At the HSE06 hybrid DFT level, the (30-1) surface of CdZnS2 [Cm] (ending in S over Cd2Zn2S3, from the bulk band edges) shows an electron affinity (EA) of 4.1 eV.

According to r2SCAN+rVV10 with HSE06 band edges, Bi₆WO₁₂ [R-3, rhombohedral] has a Fermi-level limit for hole doping measured upward from the top of the valence band of 0.84 eV and an n-type doping limit (E_CBM − E_F) of 1.10 eV.

According to r2SCAN meta-GGA, the (010) Sr₂ScNbO₆ surface [P2₁/c, monoclinic] (top layer 2 O, then Sr₂ScNbO₂) has a surface energy γ of 1.3 J/m^2.

According to HSE06 hybrid DFT, the (100) yttrium oxyfluoride surface [Pnma, orthorhombic] (top layer O, then Y, from the bulk band edges) has an ionisation energy of 6.6 eV.

According to r2SCAN meta-GGA, the (100) ScV₃O₉ surface [C2/c, monoclinic] (top layer half a plane of Sc, then O, from the bulk band edges) has an electron affinity (EA) of 5.3 eV.

At the HSE06 hybrid DFT level, Ti vacancy in BaSrTiS4 [P21/m] shows an ε(2+/0) − E_v of 1.63 eV, an E_c − ε(2+/0) of 1.50 eV, an ε(0/2-) − E_v of 1.82 eV, an E_c − ε(0/2-) of 1.31 eV, an ε(2-/4-) − E_v of 2.70 eV and an E_c − ε(2-/4-) of 0.43 eV.

At the HSE06 hybrid DFT level, H in an interstitial position next to a substitutional P impurity at the Si site in 3C-silicon carbide shows a net spin magnetic moment m_s at defect charge +2 of 0 μB and a net spin magnetic moment m_s at defect charge 0 of 0 μB.

At the r2SCAN meta-GGA level, the (001) orthorhombic Ag₃Sn surface (top layer 2 Ag, then AgSn) shows a WF of 4.3 eV.